Simulation summary

With r2SCAN+rVV10, we obtain for a freestanding HfO2 membrane with (010) faces and 6 cation layers, derived from the monoclinic P21/c polymorph (with 1 × (O replaced by 2 Cl) on each face per 26 Å² cell) (remark: not checked against measurements) a mean bond length of O bound to 3 cations (at the surface) of 2.06 Å, a mean Bader charge of O bound to 3 cations (at the surface) of -1.31 e, a mean bond length of O bound to 4 cations (at the surface) of 2.21 Å and a mean Bader charge of O bound to 4 cations (at the surface) of -1.35 e.